Calculated properties

With PBE, we obtain for Al2Nb (Fddd) a density of states within about 0.4 eV of the Fermi energy of 0.558 states/eV per atom.
With LAK, we obtain for Ge5 Sb8 Si1 (Pm) a density of states within about 0.4 eV of the Fermi energy of 0.315 states/eV per atom.